Q: What does HSE12s+SOC give for YNiPb (P6$_3$/mmc, hexagonal)?
A: The calculated band gap is 0.0 eV.

Q: What does HSE06 give for Sr$_2$LuBiO$_6$ (C2/m, monoclinic) (-0.8% (010) biaxial strain)?
A: The calculated band gap is 3.8 eV.

Q: What does r2SCAN give for Na2LiNiH6 (Fm-3m) (at 9 GPa)?
A: The calculated band gap is 0.0 eV.

Q: What does HSE06+D3(BJ) give for AgS$_2$TaO$_7$ (Cmcm, orthorhombic) (-1.6% (100) biaxial strain)?
A: The calculated band gap is 3.5 eV.

Q: What does HSE12s give for Ag$_2$AuGaF$_6$ (C2/m, monoclinic)?
A: The calculated band gap is 2.9 eV.

Task: estimate the HISS result for FePdCu2 (I-4m2) (spins up-up-down).
Answer: calculated band gap 0.0 eV

Q: What does HSE06 give for In2AlB2N5 (Cm)?
A: The calculated band gap is 2.3 eV.

Task: estimate the SCAN result for W$_2$RuCo$_2$Si$_4$ (P3m1, trigonal).
Answer: calculated band gap 0.3 eV

Q: What does HSE06 give for ScCo$_2$Sn (P4/mmm, tetragonal) (P4/mmm configuration, 67% heteroatomic pairs)?
A: The calculated band gap is 0.0 eV.

Task: estimate the HSE12 result for TaNbN (P4/nmm).
Answer: calculated band gap 0.0 eV

Task: estimate the GW (G0W0@r2SCAN) result for LiAgBi$_2$Se$_4$ (P2/m, monoclinic).
Answer: calculated band gap 0.7 eV

Task: estimate the GLLB-SC result for a sheet of NbSe2Cl2 (-1% uniaxial strain in its plane, at right angles to a shortest lattice vector).
Answer: calculated band gap 2.2 eV